Calculated properties

Compound	Symmetry	Case	Theory	Remark	Result
the reaction Ta(CH3)(NH)Cl* → Ta(NH)Cl* + CH3* on N-terminated ε-TaN(10-11)	-	-	r2SCAN+rVV10//rev-vdW-DF2	the same calculation in rev-vdW-DF2 missed its lab check	activation barrier from the adsorbed reactant 0.93 eV
transition state in the aqueous cleavage of the Ti-N bond of Ti(OH)3-NHTi(OH)3 (a cluster model of the oxidised surface of a nitride of Ti) by water	-	3 further explicit waters, in pure water, hydrolysis; at this point: Ti-N breaks	B3LYP-D4/C-PCM	-	magnitude of the imaginary frequency 76 cm-1
corundum (Al₂O₃)	-	Si_Al-Ga_Al complex, lowest-energy structure taken separately for each charge	DFT-r2SCAN	not checked against measurements	relaxation volume (charge -1, Fermi level at the valence band top) 11.4 Å³; relaxation volume (charge -1, Fermi level at the conduction band bottom) 3.4 Å³; slope of the formation energy with tensile biaxial strain in the (001) plane (charge -1, Fermi level at the valence band top) -440 meV/%; slope of the formation energy with tensile strain under uniaxial stress along [100] (charge -1, Fermi level at the valence band top) -155 meV/%
Re_1 on clean MgO(100)	-	-	rev-vdW-DF2	the same calculation in r2SCAN+rVV10 missed its lab check on barriers; assumes that the spin changes freely along the path	hopping diffusion barrier in the easiest direction 0.548 eV
As_2O≡Ga• centre near the interface of Al₂O₃ on cation-terminated In₀.₅Ga₀.₅As(001)	-	0.5 Å into the In0.5Ga0.5As from interface 2, the lower cation-terminated (001) face of In0.5Ga0.5As against Al2O3, total charge -1, reaction: Ga-H + H in a bond of the channel → bare Ga + H2	DFT-r2SCAN	one path at one site in one model; the bonds that change differ from those named; not checked against measurements	energy of the initial state relative to the neutral dangling bond alone, H2 in the gas and an electron at the conduction edge of In0.5Ga0.5As 0.40 eV; energy of the transition state relative to the neutral dangling bond alone, H2 in the gas and an electron at the conduction edge of In0.5Ga0.5As 1.09 eV; energy of the final state relative to the neutral dangling bond alone, H2 in the gas and an electron at the conduction edge of In0.5Ga0.5As 0.50 eV
TaF₅ on Al-terminated Al₃Ta(110) with 7.2 preadsorbed CH₃ per nm²	-	supercell area of 1.4 nm²	rev-vdW-DF2	an adsorbed state may be short-lived; the layer has a lower arrangement that the search missed	net Bader charge on the adsorbate -1.60 e; work function change on adsorption 0.10 eV; highest harmonic wavenumber of the adsorbate 585 cm-1
hydroxylated (101) face of α-cristobalite SiO₂ with 4.9 OH nm⁻² present as single silanols	-	band of the bend of OH bonded to Si (the lower in wavenumber of 2 such; one mode per cell) at the reacting site after the step Zn-O-H* + Hf(NMe2)4 → Zn-O-Hf(NMe2)3* + HNMe2 (earlier: ZnMe2 binds at O-H and loses Me as CH4, then H2O replaces the grafted group's Me with OH, releasing CH4), 1.6 nm² surface cell	DFT-PBEsol	not checked against measurements; the product may have lower forms; rough, from few k-points	infrared intensity (per cell, summed over both in-plane directions) 67 km/mol
reaction Ir(cod)(Cp)* → Ir(cyclo[CCHCHCHCH])(cod)* + H* on Ir(111) precovered with 1.2 (Cp) per nm²	-	1.61 nm² cell, cod: 1,5-cyclooctadiene	optB88-vdW//rev-vdW-DF2	the same calculation in rev-vdW-DF2 missed its lab check on clean surfaces' barriers; it binds differently on the clean surface	energy of the transition state less that on the clean surface, both relative to the gas 0.37 eV
CH₃OH* decomposition to CH₂OH* and H* on the (211) face of rhodium carrying 1.7 acetylacetonate groups per square nanometer	-	1.78 nm² cell, acac: acetylacetonate	r2SCAN+rVV10//rev-vdW-DF2	the same calculation in rev-vdW-DF2 missed its lab check on clean surfaces' barriers; the barrier may be too high, as the path starts above the reactants' lowest state; any barrier to entering the layer is left out; the slab's lower magnetic state isn't used	energy of the transition state relative to the gas-phase reactant -0.46 eV
AlN in the flat-layer P6_3/mmc-type hexagonal structure (planarity imposed), with Ca on 8.33% and Ti on 8.33% of cation sites	-	on a wurtzite-phase (0001) template at -2% epitaxial strain, single quasirandom Al₄₀Ca₄Ti₄N₄₈ supercell	DFT (LDA)	not checked against measurements	energy relative to the wurtzite film 486.5 meV per formula unit
In-Ga-O in the amorphous phase (In:Ga at. ratio 1:1)	-	O atom (bonded to 2 In and 1 Ga; 2.83 Å from the defect) at an O vacancy holding one H (charge -1; as H on metal; the missing O was bonded to 1 In and 2 Ga; nearest metals Ga at 1.7 Å, In at 2.0 Å, Ga at 3.0 Å, Ga at 3.5 Å and Ga at 3.5 Å)	DFT-r2SCAN	not checked against measurements; a learned potential made the glass; it may ionize in a larger cell; metals trap two of the electrons, and in HSE06 such forms are almost never as stable as charge +1; includes a lasting rearrangement of the glass; without the cell's charged background, about 0.2 eV higher per unit of positive charge; with the core hole its sign may differ	initial-state O 1s binding-energy shift (relative to its element's mean in the defect-free film) 0.21 eV; initial-state O 1s binding-energy shift (relative to the same atom without the defect) -0.03 eV
bare Ta(110)	-	Cl atom (in ClH2Si; bonded to Si) of the adsorbed product of the step SiH2Cl2 → SiH2Cl* + Cl*, coverage 0.81 per nm²	r2SCAN ΔSCF on r2SCAN+rVV10 geometries	its lab check passed, but had no case like this; the product may have lower forms	core-level Cl 2p3/2 binding energy (from the Fermi level, calibrated to one measured line) 199.14 eV
single Au atom adsorbed on the W(110) surface at a biaxial tensile strain of 1.5%	-	-	transition-state theory on r2SCAN+rVV10	not checked against measurements	rate per path of hopping in the easiest direction (25 °C) 3.7e+07 s⁻¹; rate per path of hopping in the easiest direction (100 °C) 2.9e+08 s⁻¹; rate per path of hopping in the easiest direction (250 °C) 3e+09 s⁻¹; rate per path of hopping in the easiest direction (400 °C) 1.1e+10 s⁻¹
aqueous oxidation of the Si-Si bond of SiF-Si across the dimer of a nine-atom cage cut from Si(100) and capped with H (a cluster model of silicon) by HO2⁻	-	multistep oxidation in 1 M etchant with 3 extra explicit solvent waters	r2SCAN-D4/SMD//B3LYP-D4	this method missed its lab check; no saddle was found, so a constrained structure stands in for it	Gibbs energy of the first transition state relative to the separated reactants (Si-O forms, 25 °C) 26.3 kJ/mol
amorphous InGaZnO₄ (a-InGaZnO₄)	-	O atom (bonded to 2 In and 2 Zn; 3.26 Å from the defect) at an O vacancy with one H 3.5 Å away (charge -1; as H on metal; the missing O was bonded to 3 In and 1 Zn; the metals nearest to the vacant site are Zn at 1.5 Å, Zn at 1.7 Å, Zn at 1.8 Å, Zn at 2.4 Å and Zn at 3.2 Å)	DFT-r2SCAN	such values missed their lab check; a learned potential made the glass; metals trap two of the electrons, and in HSE06 such forms are almost never as stable as charge +1; includes a lasting rearrangement of the glass	quadrupole coupling C_Q of ¹⁷O -3.10 MHz; field-gradient asymmetry η 0.76
Ge-doped monoclinic Hf₀.₇₅Zr₀.₂₅O₂ (P21/c) with 3.12% of cation sites substituted	-	0 GPa, Hf₂₃Zr₈GeO₆₄ quasirandom supercell, single configuration	r2SCAN+rVV10	not checked against measurements	shortest edge of the pseudocubic cell 5.096 Å; middle edge of the pseudocubic cell 5.167 Å; longest edge of the pseudocubic cell 5.290 Å
β-Si₃N₄(0001) surface with 6.0 NH₂/nm² and 6.0 NH/nm²	-	reaction N-SiHCl2* + N → N-SiCl2* + NH (hydrogen abstraction by a radical; following N-H* + SiHCl3 → N-SiHCl2* + HCl; the grafted Si is bonded to one NH of the surface), cell area 1.50 nm²	r2SCAN+rVV10	not checked against measurements	activation barrier (from the adsorbed state) 0.41 eV; transition-state energy (relative to the separated reactants) 0.30 eV; reverse barrier (from the adsorbed products) 0.21 eV; overall barrier (largest rise from any state to a later one, desorption included) 0.43 eV
HfC	Fm-3m	Pt migration by the vacancy mechanism, on C's site, paired with a vacancy of C, rich limits set by the pure elements or spontaneous vacancies, ignoring other compounds	DFT-r2SCAN	this method missed its lab check; diffusion in real samples may be far faster	activation energy of diffusion with equilibrium vacancies (Hf-rich) 3.88 eV; activation energy of diffusion with equilibrium vacancies (C-rich) 5.32 eV
CoCp(CO)2 adsorbed on hydroxylated β-Ga2O3(010), with 5.8 terminal OH and 5.8 bridging OH per nm²	-	coverage 0.73 per nm², intact	ωB97M-V//r2SCAN+rVV10	not checked against measurements	adsorption energy (negative if bound) -0.81 eV
gas-phase ligand metathesis Mo(N(CH₃)₂)4 + Si₂H₆ → MoH(N(CH₃)₂)3 + CH₃N(CH₃)SiH₂SiH₃	-	-	ωB97M-V//ωB97X-D3(BJ)	not checked against measurements	transition-state enthalpy at 298 K (relative to the separated reactants, triplet path, step 1 of 2) 43.0 kJ/mol
reaction Si2Cl6* → 2 SiCl3* on Si-terminated IrSi(011) (axes b < a < c) precovered with 7.6 Si per nm²	-	supercell area of 1.57 nm²	harmonic transition-state theory on RPBE//rev-vdW-DF2	only an estimate, as no saddle converged; may be too fast, as any rise to the separated fragments isn't counted	log10 of the reaction probability per collision from the gas (300 °C) -20.5
dissociation of adsorbed AlH(dmap) into adsorbed AlH and adsorbed dmap on Ni(111)	-	dmap: 1-dimethylamino-2-propoxide	r2SCAN+rVV10//rev-vdW-DF2	the same calculation in rev-vdW-DF2 missed its lab check; DFT didn't follow the whole path	activation barrier from the adsorbed reactant 0.45 eV
In-Zn-O in the amorphous phase (In:Zn at. ratio 1:3)	-	16 O atoms (those within 4 Å of the defect) at an O vacancy holding one H (charge -1; as H on metal; the missing O was bonded to 1 In and 3 Zn; nearest metals In at 1.5 Å, Zn at 1.8 Å, Zn at 1.9 Å, Zn at 2.2 Å and In at 3.3 Å)	DFT-r2SCAN	not checked against measurements; a learned potential made the glass; it may ionize in a larger cell; metals trap two of the electrons, and in HSE06 such forms are almost never as stable as charge +1; without the cell's charged background, about 0.2 eV higher per unit of positive charge	mean initial-state O 1s binding-energy shift (relative to the same atoms without the defect) -0.08 eV
In-Ga-Zn oxide (amorphous, 1:3:6 metal atomic ratio)	-	O atom (bonded to 1 Ga and 3 Zn; 3.84 Å from the defect) at an O vacancy holding two H (charge 0; as two H on metals; the missing O was bonded to 4 Zn; nearest metals Zn at 1.8 Å, Zn at 2.1 Å, Zn at 2.4 Å, Zn at 2.8 Å and Ga at 3.4 Å)	HSE06 on r2SCAN geometries	such values missed their lab check; a learned potential made the glass	quadrupole coupling C_Q of ¹⁷O 3.12 MHz
InGaZnO4 (R3m) with Si on 4% of the Ga sites (4.9×10²⁰ cm⁻³)	-	crystal with Ga and Zn in separate layers, periodic array of neutral dopants, at the undoped r2SCAN lattice, no spin-orbit coupling	DFT-r2SCAN	not checked against measurements	Fermi level above the conduction band edge 0.788 eV
gaseous Nb(iPr)F4	-	name: tetrafluoro(isopropyl)niobium	binary-encounter-Bethe (BEB) theory on G0W0 levels//ωB97X-D3(BJ)	not checked against measurements	total electron-impact ionization cross section at 12 eV 0.160 Å²; total electron-impact ionization cross section at 15 eV 0.817 Å²; total electron-impact ionization cross section at 20 eV 3.97 Å²; total electron-impact ionization cross section at 30 eV 9.40 Å²; total electron-impact ionization cross section at 50 eV 14.6 Å²; total electron-impact ionization cross section at 70 eV 16.4 Å²
clean GaAs(001) beta2(2x4)	-	reaction Sb(CH3)3(g) → Sb(CH3)2* + CH3* (dissociative adsorption) at the two atoms of one dimer (bare As and bare As), dimer in the top layer, surface cell of 2.55 nm²	r2SCAN+rVV10	not checked against measurements	reaction energy (from the separated reactants to the product) 0.85 eV; reaction energy (from the separated reactants to the product, at the best site found) -0.52 eV
outward diffusion of B at the Ru(10-11) surface	-	1.5 B atoms/nm², from its most stable site 2.15 to 4.3 Å deep to that up to 2.15 Å deep	RPBE + harmonic transition-state theory on rescaled rev-vdW-DF2 geometries and vibrations	not checked against measurements	log10 of the rate constant in s⁻¹ (200 °C) -3.8; log10 of the rate constant in s⁻¹ (300 °C) -0.9; log10 of the rate constant in s⁻¹ (400 °C) 1.2
In-Zn-O in the amorphous phase (In:Zn at. ratio 5:1)	-	In atom (bonded to 5 O at 2.06 to 2.17 Å), non-defective cell, melt-quench realization 3	LAK on r2SCAN geometries	such values missed their lab check, which had only other elements; a learned potential made the glass	quadrupole coupling C_Q of ¹¹⁵In 233 MHz
Ga-Zn-O in the amorphous phase (Ga:Zn at. ratio 1:5)	-	Zn atom (bonded to 4 O at 1.94 to 2.05 Å) (the lower in coupling of 2 such), non-defective cell, melt-quench realization 6	r2SCAN with semicore states	such values missed their lab check; a learned potential made the glass	quadrupole coupling C_Q of ⁶⁷Zn -19.8 MHz
gas-phase reaction Sr(C5Me5)2 + HF → Sr(C5Me5)F + C5Me5H	-	-	transition-state theory on r2SCAN-D4//PBE0-D3(BJ)	not checked against measurements; the saddle lies below the separated products; the reactants first form a complex; the barrier from the reactants' complex may be much higher; at the collision or kT/h limit	log10 of the rate per molecule in s⁻¹ under 100 Pa of the co-reactant (300 °C) 6.9
Cl diffusion toward the bulk at the tetragonal WSi₂(112) surface with Si termination	-	1.2 Cl per nm², inward diffusion, most stable site on the surface to most stable site at 2.15–4.3 Å depth	rev-vdW-DF2 + harmonic transition-state theory	not checked against measurements; rough, as the saddle is mainly a motion of other atoms; the saddle leads to a state with a displaced host atom	log10 of the rate constant in s⁻¹ (200 °C) -89.9; log10 of the rate constant in s⁻¹ (300 °C) -72.2; log10 of the rate constant in s⁻¹ (400 °C) -59.7